Calculated properties

Crystal & Symmetry & System & Functional & Result \\
\hline
(001)-oriented Na$_2$NbO$_6$As surface & C2/c & half a plane of O termination above O, NaOAs, Nb, 2 O, O, 2 Na, O, 2 O, Nb, NaOAs, O, 2 O and O & DFT (r2SCAN) & outer atoms move out from slab middle (O) -0.15 Å \\
(111)-oriented lead hexafluorozirconate surface & Cmme & half a plane of F termination above F, half a plane of F and Pb & DFT (r2SCAN) & outer atoms move out from slab middle (F) -0.04 Å \\
H5K3Zn & I4/mcm, tetragonal & (101)-oriented surface, top layer half a plane of H, then H and K & DFT (r2SCAN) & outer atoms move out from slab middle (H) -0.19 Å \\
(010)-oriented Ca$_2$PN$_3$ surface & Cmce & Ca termination above N & DFT (r2SCAN) & outer atoms move out from slab middle (Ca) -0.16 Å \\
Zn(NO3)2·2H2O & P21/c & (001) surface, ending in 2 O over N & r2SCAN+rVV10 & outer atoms move out from slab middle (O) -0.02 Å \\
(10$\bar{1}$4)-oriented SrCoSe$_2$O$_8$ surface & R$\bar{3}$ & O termination above O and O & r2SCAN+U & outer atoms move out from slab middle (O) -0.11 Å \\
(101)-oriented delta-germanium disulfide surface & I4$_1$/acd & S termination above S and Ge & r2SCAN+rVV10 & outer atoms move out from slab middle (S) -0.31 Å \\
(010)-oriented platinum tetrafluoride surface & Fdd2 & half a plane of F termination above half a plane of F and Pt & DFT (r2SCAN) & outer atoms move out from slab middle (F) -0.58 Å \\
(110)-oriented iron digermanide surface & Fm$\bar{3}$m & half a plane of FeGe$_2$ termination above FeGe$_2$ & DFT (r2SCAN) & outer atoms move out from slab middle (Fe) -0.08 Å; outer atoms move out from slab middle (Ge) -0.10 Å \\
(111)-oriented Rh$_2$Gd surface & Fd$\bar{3}$m & half a plane of Rh termination above Gd & DFT (r2SCAN) & outer atoms move out from slab middle (Rh) -0.08 Å \\
(110)-oriented Cd$_2$Sr surface & Imma & Cd termination above Sr & DFT (r2SCAN) & outer atoms move out from slab middle (Cd) -0.25 Å \\
(001)-oriented AlLaBaO$_4$ surface & P2$_1$2$_1$2$_1$ & La termination above O & DFT (r2SCAN) & outer atoms move out from slab middle (La) -0.28 Å \\